DFT results

Q: What does B3LYP-D4/C-PCM give for the second intermediate in the aqueous cleavage of the Ge-Ge bond of Ge(GeH3)(OH)F-GeH3 (a cluster model of germanium) by water (3 further explicit waters, in pure water, associative path; at this point: with the bond broken and a new group on the center)?
A: The internuclear distance of the scissile Ge–Ge bond to the leaving group is 4.309 Å.

Task: estimate the r²SCAN+rVV10 result for the reaction Si-O + CH3OH → Si-OCH3 + H-O of one molecule with one Si-O bond in silicon oxycarbide (amorphous, 9 at% C, 0 at% H, model formula Si42C10O64) (lowest value found among bonds of this type) (remark: barely checked against measurements; the glass is a bond-switching model; probably about 0.2 eV too low, to judge by coupled cluster on molecules).
Answer: E(TS) − E(free molecule) − E(empty glass) -0.49 eV

Q: What does HSE06 (partly with r²SCAN force constants) + T-matrix give for substitutional Ti on the C site (TiC) in 3C-SiC (charge state +1, 1 unpaired electron, off-center Ti, resembling a vacancy-interstitial pair) (remark: not checked against measurements; the defect's scattering is probably a little low; a charged defect's resonance can depend on the cell's size; leaves out scattering by the defect's spin or reorientation; from a small supercell, whose images affect the defect strongly)?
A: The lowest phonon scattering resonance frequency (sharp or broad) from phase-shift analysis is 4.8 THz.

Q: What does r²SCAN+rVV10 on rev-vdW-DF2 geometries give for an ordered monolayer of the carboxylic acid C11H5F17O2 (R-COOH → RCOO* + H*, R = 1H,1H,2H,2H-perfluorodecyl, H* on a surface anion) on ZrO2(001) (monoclinic, clean surface) (remark: not checked against measurements; the surface may rebuild to a lower form; a small difference, which magnifies errors; at one density or more, includes a rearrangement of the surface)?
A: The ΔE_rxn per additional molecule for a coverage change from 1.86 to 2.48 nm⁻² (exothermic if negative) is -3.0 eV and the ΔE_rxn per additional molecule for a coverage change from 2.48 to 3.73 nm⁻² (exothermic if negative) is -2.9 eV.

Q: What does r²SCAN+rVV10 give for the reaction N-AlMeCl* + N → N-AlCl(CH2)* + NH (hydrogen abstraction by a radical; following N-H* + AlMe2Cl → N-AlMeCl* + CH4; the grafted Al is bonded to one N and one NH2 of the surface) on AlN(10-10) slab whose top Al atoms each carry one NH2 and whose top N atoms each carry one H (in-plane supercell area of 0.93 nm²) (remark: not checked against measurements)?
A: The reaction energy with reactants and products at infinite separation is 0.72 eV.

Task: estimate the r²SCAN+rVV10 on rev-vdW-DF2 geometries result for an ordered monolayer of the alkyne C20H38 (R-C≡CH → RCC* + ½ H2, R = octadecyl) on bare RuAl(110) (3.19 molecules per nm², 2 per cell) (remark: not checked against measurements; r2SCAN+rVV10's magnetism here may be an artefact).
Answer: reaction energy per molecule relative to the uncoated surface and gas-phase molecules (negative = favorable) -3.80 eV and Φ_bare 4.82 eV

Q: What does DD-r²SCAN give for Ca on Ga's site next to a vacancy of Ga in wurtzite GaN (P63mc) (net spin 1 μB at charge +1 and 0 μB at charge 0) (remark: the same atoms are lower as another defect; such values missed their lab check)?
A: The Franck–Condon energy E_FC in final charge state +1, from the ground-state geometry of initial charge state 0 is 0.62 eV, the HR factor, q = +1, starting at the q = 0 geometry is 17, the energy of the effective phonon mode at charge +1, 1D configuration coordinate for the +1/0 transition is 32 meV, the Franck–Condon energy E_FC in final charge state 0, from the ground-state geometry of initial charge state +1 is 0.72 eV, the HR factor, q = 0, starting at the q = +1 geometry is 19 and the energy of the effective phonon mode at charge 0, 1D configuration coordinate for the +1/0 transition is 33 meV.

Task: estimate the RPBE//rev-vdW-DF2 result for adsorbed CoH(PF3)4 on Co/Si-terminated CoSi2(110) (remark: the same calculation in rev-vdW-DF2 missed its lab check).
Answer: ΔE_ads (negative for stable adsorption) 0.27 eV and ΔE_form (ref. Co(s), HF(g), PH3(g), H2(g)) -5.22 eV